First-principles data

## Cu3TaSeS3 (R3m)
HSE06 results
remark: doubtful: it includes the strain energy of another functional's geometry
mixing energy relative to Cu$_3$TaS$_4$ and Cu$_3$TaSe$_4$ in the P$\bar{4}$3m structure: -1.714 meV/atom

## TaCu$_3$Se$_2$S$_2$ (Cmm2, no. 35)
r2SCAN results
remark: doubtful: it includes the strain energy of another functional's geometry
mixing energy relative to Cu$_3$TaS$_4$ and Cu$_3$TaSe$_4$ in the P$\bar{4}$3m structure: -2.959 meV/atom

## TaCu$_3$Se$_3$S (R3m, no. 160)
LDA results
remark: doubtful: it includes the strain energy of another functional's geometry
mixing energy relative to Cu$_3$TaS$_4$ and Cu$_3$TaSe$_4$ in the P$\bar{4}$3m structure: -4.211 meV/atom